Hf(NH$_{2}$)F$_{2}$ on Hf/N-terminated HfN(100)
functional: rev-vdW-DF2
remark: this method missed its lab check
formation energy referenced to solid Hf and gas-phase HF, NH$_{3}$ and H$_{2}$: -5.88 eV

beta-Ga2O3 (space group C2/m), N on O's site next to Si on Ga's site, charge 0, at a 4-fold site of O and a 4-fold site of Ga, Cs symmetry, local vibrational mode: the 2nd highest of 4
functional: r²SCAN
remark: its lab check passed, but had no case like this; may lie within the host's longitudinal optical band
vibrational frequency in the harmonic approximation: 841 cm^-1
harmonic vibrational frequency with silicon-30 substituted for the defect's silicon-28 atom: 831 cm^-1

Ti (space group P6$_{3}$/mmc, no. 194), vacancy-trapped phosphorus, phosphorus uptake from PH$_{3}$ with H$_{2}$ evolution, at a site bordered by 12 Ti, counting the cost of creating the vacancy
functional: PBEsol on rescaled r2SCAN geometries
remark: not checked against measurements
solution energy E$_{sol}$ excluding zero-point energy: -2.07 eV
zero-point-corrected dissolution energy (zero-point term from r²SCAN): -2.27 eV

fluorinated w-ZnO(10$\bar{1}$0), 11.9 F nm⁻², surface Zn atom (bonded to 2 F and 2 O, and to F of the adsorbate; 1.3 Å below the adsorbate-free surface's top heavy atom) beside reacted XeF2 (split into FXe (on O) and F (on Zn)), 0.75 nm⁻² coverage
functional: r2SCAN+rVV10
remark: the surface is metastable, as it has a lower form; other products may be lower
shortest Zn-F bond distance: 1.95 Å
length of the longest zinc–fluorine bond: 1.97 Å
shortest Zn-O bond distance: 2.12 Å
length of the longest zinc–oxygen bond: 2.19 Å
interatomic distance of the Zn-F bond (substrate to adsorbate): 2.08 Å